First-principles data

r2SCAN+rVV10 shifted to the HSE06 gap predicts that Pb3O2(SO3) (Cmc21) has a n (E ∥ a, λ = 589 nm) of 2.32, a refractive index at 589 nm for light polarized along b of 2.30 and a refractive index along the c axis at 589 nm of 2.29.

r2SCAN shifted to the HSE06 gap gives KLa(CO3)2 (C2/c) a refractive index at 589 nm at 25° to the c axis of 1.56, an index of refraction at 47° to the a-axis for a wavelength of 589 nm of 1.69 and a refractive index at 589 nm for light polarized along b of 1.70.

r2SCAN shifted to the HSE06 gap predicts that SrNb(PO4)2 (C2/m) has a refractive index at 589 nm at 24° to the c axis of 1.74, a refractive index n for 589 nm light polarised nearly perpendicular to (010) of 1.77 and an index of refraction at 28° to the a-axis for a wavelength of 589 nm of 1.81.

r2SCAN shifted to the HSE06 gap gives K2Sc2TiS6 (C2/m) a RI (λ = 589 nm, ⊥ ab plane) of 2.40, a n (E ∥ a, λ = 589 nm) of 2.97 and a refractive index at 589 nm for light polarized along b of 3.00.

r2SCAN shifted to the HSE06 gap predicts that Ba2MgC6O6N6 (R-3) has a no(589 nm) of 2.00 and a refractive index along the c axis at 589 nm of 1.64.

r2SCAN+rVV10 shifted to the HSE06 gap gives Sr2SnAsP (P21/m) an index of refraction at 41° to the a-axis for a wavelength of 589 nm of 3.30, a refractive index at 589 nm for light polarized along b of 3.94 and a refractive index at 589 nm at 24° to the c axis of 4.02.

r2SCAN shifted to the HSE06 gap predicts that K3TmSb2O6 (P-3m1) has a no(589 nm) of 1.94 and a refractive index along the c axis at 589 nm of 1.85.

r2SCAN shifted to the HSE06 gap gives Li3IrH6 (Pnma) a n (E ∥ a, λ = 589 nm) of 2.03, a refractive index at 589 nm for light polarized along b of 2.03 and a refractive index along the c axis at 589 nm of 1.98.